| crystal | symmetry | system | functional | remark | result |
|---|---|---|---|---|---|
| MoTi$_{2}$Zr | #123 | - | DFT (LDA) | - | electronic DOS in a window of about ±0.2 eV centered on the Fermi energy 1.548 states/eV per atom; average electron speed at the Fermi level 3.136 10⁵ m/s |
| PtAuAg2 | P-6m2 | - | SevenNet-0 (machine-learned potential) | - | Voigt–Reuss–Hill shear modulus 19.91 GPa; Young's modulus (Voigt–Reuss–Hill average) 56.90 GPa; elastic constant C$_{11}$ 170.4 GPa; elastic constant C$_{12}$ 130.2 GPa; elastic constant C$_{13}$ 108.1 GPa; elastic constant C$_{33}$ 167.8 GPa |
| NaKGe$_{2}$H$_{6}$ | #6 | - | PET-OMat-S (machine-learned potential) | doubtful: it relaxed to a cell whose proportions differ from the given one's by over 8% | cell volume per atom 18 Å³ per atom |
| Mn3Co4Ge | I4/mmm | +0.8% biaxial strain in the (100) plane | PET-OMat-S (machine-learned potential) | without LO-TO splitting | highest phonon wavenumber at q = 0 (without LO–TO splitting) 286 cm^-1 |